First-principles data

* Pb2ZrHfO6 (Fm-3m), on the lattice of Pb2ZrTiO6: GGA-PBEsol calculated min. direct gap 2.377 eV
* Ba2LaSbO6 (R-3, rhombohedral), -2% biaxial strain in the (0001) plane: PBE0@PBE calculated min. direct gap 6.619 eV
* KAuS (Cmcm, orthorhombic), -0.8% uniaxial strain along [001]: AM05 calculated min. direct gap 2.240 eV
* Na2PtCl6 (Fm-3m, cubic): PBE0@PBE calculated min. direct gap 3.681 eV
* SnGeSeTe (Pm, monoclinic): HSE06@PBE calculated min. direct gap 0.763 eV
* BaFCl (P4/nmm), +2.25% biaxial strain in the (001) plane, other dimensions held: GGA-PBE calculated min. direct gap 5.486 eV
* CdI2-type MgI2, +1% biaxial strain in the (0001) plane: HSE06 hybrid DFT calculated min. direct gap 4.619 eV
* Pb2ZrTiO6 (I4mm, tetragonal): HSE06 hybrid DFT calculated min. direct gap 3.833 eV
* monoclinic InSe: PBEsol+D3(BJ) calculated min. direct gap 1.148 eV [experiment: InSe (rhombohedral, R3m): smallest direct gap 1.35 eV]
* Zn6GaAl3O12 (Cm, monoclinic), +1% uniaxial strain along [001]: PBE0 calculated min. direct gap 3.910 eV
* Hf2SnGeO8 (Cmmm, orthorhombic), +0.75% biaxial strain in the (010) plane: rev-vdW-DF2 calculated min. direct gap 1.829 eV
* SrTiO3 (Amm2, orthorhombic): GGA-PBE calculated min. direct gap 2.343 eV [experiment: SrTiO3 (cubic perovskite, Pm-3m): smallest direct gap 3.75 eV (Γ-Γ)]
* zinc-blende CdS (F-43m), +3% biaxial strain in the (111) plane, other dimensions held: GW (G₀W₀@PBE) calculated min. direct gap 1.528 eV [experiment: unstrained CdS (sphalerite, F-43m): band gap 2.42 eV (298 K)]
* Sc2GaAlO6 (Cm, monoclinic), -3% uniaxial strain along [010], other dimensions held: r2SCAN+D3(BJ)-ATM calculated min. direct gap 3.470 eV
* LaGaO3 (Imma, orthorhombic): GGA-PBE calculated min. direct gap 3.327 eV [experiment: LaGaO3 (orthorhombic perovskite, Pnma): band gap 4.4 eV]
* AlTaO4 (P2/c): HSE06@PBE calculated min. direct gap 5.682 eV
* TiSiC2 (P6_3mc, hexagonal): HSEsol calculated min. direct gap 1.678 eV
* GeSiO4 (P2_12_12, orthorhombic): GLLB-SC calculated min. direct gap 5.650 eV
* TiO2-II: GGA-PBEsol calculated min. direct gap 2.721 eV [experiment: TiO2 (anatase, I41/amd): smallest direct gap 3.5 eV]
* BaPbSn2O6 (Amm2, orthorhombic), -3% biaxial strain in the (100) plane: GGA-PBEsol calculated min. direct gap 2.050 eV
* MgCdZn2O4 (P3m1, trigonal): PBE+D3 calculated min. direct gap 0.476 eV
* Li3Bi (P63/mmc), +2.4% uniaxial strain along [11-20]: mBJ calculated min. direct gap 1.550 eV
* Ge3N4 (I-43d, cubic), +2.4% uniaxial strain along [110]: GGA-PBEsol calculated min. direct gap 1.718 eV
* GaTaAs2Br2 (Pm, monoclinic), at 1 GPa: DFT-LDA calculated min. direct gap 0.706 eV